First-principles data

formula & symmetry & case & theory & remark & result \\
\hline
gaseous SiF3 & - & name: silicon trifluoride & binary-encounter-Bethe (BEB) theory on G0W0 levels//ωB97X-D3(BJ) & not checked against measurements & total EI cross section (12 eV) 0.0555 Å²; total EI cross section (15 eV) 0.204 Å²; total EI cross section (20 eV) 0.864 Å²; total EI cross section (30 eV) 2.68 Å²; total EI cross section (50 eV) 4.63 Å²; total EI cross section (70 eV) 5.44 Å² \\
reaction Cu(P(CH3)3)(Cp)* → Cu(Cp)* + P(CH3)3* on Al-terminated θ-CuAl2(001) precovered with 15.9 Al per nm² & - & surface cell area 1.83 nm² & harmonic transition-state theory on rev-vdW-DF2 & this method missed its lab check on clean surfaces' barriers; may be too fast, as any rise to the separated fragments isn't counted & log10 γ at 300 °C, γ = reaction probability per gas-surface collision 0.0 \\
W & #229 & substitutional V on the W site at the maximum of the generalized stacking fault energy (GSFE) curve for 1/2[11$\bar{1}$] slip on the (112) plane & r2SCAN & - & Bader charge on V at the site closest to the fault plane 0.77 e; d$_{NN}$(V), site closest to fault plane 2.678 angstrom; Q$_{Bader}$(V), far from the fault 0.86 e; nearest-neighbor distance of V far from the fault 2.726 angstrom; ΔV$_{rel}$ at a site remote from the fault plane -2.5 Å3 \\
A-La$_{2}$O$_{3}$ & - & nickel at the lanthanum position, charge +1, spin 2, about Cs symmetry, nucleus: La with 7 O at 2.37 to 2.76 Å, 3.93 Å from the atom with the most spin, mean of 2 alike & DD-PBE0 on HSE06 geometries & a lower, rearranged state exists & atomic spin population (Voronoi partitioning) 0.004 electrons \\
clean MgO(100) & - & C atom (bonded to 3 H and N; one of 8 alike) of intact adsorbed Zr(NMe2)4, surface coverage 0.71 nm⁻² & HSE06 ΔSCF on r2SCAN+rVV10 geometries & its lab check passed, but had no case like this & BE(C 1s) relative to E$_{vac}$ of the surface prior to adsorption (single-line experimental calibration) 290.07 eV \\
monolayer of MoS2 & - & one impact of a neutral 5 eV F atom, incident along the normal, aimed at a point 0.1 Å from the highest Mo atom, on a line that passes 1.77 Å from S at the top and 1.80 Å from S at the top, slab at 0 K, at the moment of the greatest force on the projectile & PBEsol on r2SCAN geometries & not checked against measurements; one trajectory, not a mean & potential energy change ΔE$_{pot}$ from the resting slab and far-off projectile 2.36 eV \\
TaC & #225 & V_C–I complex, I with 6 Ta and 12 C neighbors, including C vacancy formation, chemical potentials from gaseous I2 for I and the pure element for C & RPBE on rescaled r2SCAN geometries & not checked against measurements; the small cell strains the trapped impurity, raising its energy & dissolution energy neglecting zero-point vibrations 9.41 eV; ΔE$_{sol}$ (with r2SCAN ZPE correction) 9.45 eV \\
O$_{2}$ on α-cristobalite SiO$_{2}$ (101) with 4.9 OCH$_{3}$ per square nanometre & - & molecularly adsorbed at 0.61 per nm² & rev-vdW-DF2//r2SCAN+rVV10 & not checked against measurements; at best metastable, as a reacted form is lower in r2SCAN+rVV10 & electronic adsorption energy ΔE$_{ads}$, exothermic negative -0.07 eV \\